Simulation summary

## TiWRu2 in P4/mmm
DFT-PBEsol results
lowest optical phonon at the zone centre (negative if imaginary): 130.0 cm⁻¹

## NiPdGeSi in Pmn21
DFT-PBEsol results
formation energy: -0.48 eV/atom

## YInB2N4 in Cm, monoclinic
DFT-PBE results
remark: doubtful
static dielectric constant: 12.8

## Sn7ZnSe8 in Cm, monoclinic
HSE06@PBE results
computed band gap: 0.56 eV